With DFT-PBE, we obtain for zirconium vanadium sulfide (ZrVS4) (P-3m1, No. 164) (remark: doubtful: it includes the strain energy of another functional's geometry) a formation enthalpy of -1.22 eV per atom. With DFT (LDA), we obtain for ZrTaSi4 (Pmma) a formation enthalpy of -0.54 eV per atom. Calculations on LiPd7 intermetallic (Fm-3m, No. 225) with DFT-PBE yield a formation enthalpy of -0.17 eV per atom. With DFT-PBEsol, we obtain for K4Sb3Br3 (Cm, No. 8) a formation enthalpy of -0.94 eV per atom. With r2SCAN+rVV10, we obtain for lithium tantalum sulfide (LiTaS3) (R3c, No. 161) (remark: doubtful: it includes the strain energy of another functional's geometry) a formation enthalpy of -1.21 eV per atom. Calculations on SiGe3 (P3m1) with PET-OMat-S (machine-learned potential) yield a formation enthalpy of 0.02 eV per atom. Calculations on titanium iridium bromide (TiIrBr6) (C2/c, No. 15) with PBE+D3(BJ) yield a formation enthalpy of -0.96 eV per atom. With PET-MAD-S 1.6 (machine-learned potential), we obtain for GaBiPAs (Pmm2, No. 25) a formation enthalpy of 0.06 eV per atom. Calculations on magnesium zirconium titanium oxide (Mg2ZrTiO6) (Pmm2, No. 25) with DFT-PBEsol yield a formation enthalpy of -2.81 eV per atom. Calculations on SnHfCaBaO6 (F-43m, No. 216) with DFT-PBEsol yield a formation enthalpy of -2.85 eV per atom. Calculations on copper indium tin oxide (CuInSn2O6) (R3, No. 146) with DFT-PBE yield a formation enthalpy of -1.35 eV per atom. With PET-OMat-S+D3(BJ) (machine-learned potential), we obtain for Ga2PAs (P3m1) (P3m1 order with 33% unlike pairs) a formation enthalpy of -0.34 eV per atom.